DFT results

TiGeTe4 [Cmc2_1, #36] was studied in a learned potential, on slabs that it relaxed and DFT didn't, where its mean surface energy γ of the equilibrium morphology (slabs relaxed by ML force field, not by DFT) equals 0.37 J/m2, its relative area of the predominant {hkl} family on the equilibrium crystal shape (ECS), from MLIP-optimized slabs without DFT reoptimization equals 39 %, its flatness of the equilibrium crystal shape from slabs relaxed with a machine-learning potential rather than DFT equals 2.15, its Wulff shape elongation (MLIP-relaxed slabs, no DFT relaxation) equals 1.49 and its equilibrium morphology sphericity (slabs optimised by ML potential, not by DFT) equals 0.80. Within DFT-r2SCAN, the (010) surface of ZrTiSi2 [Pmn21] (slab: large) is found to have a F adsorption energy (r2SCAN) of -2.837 eV.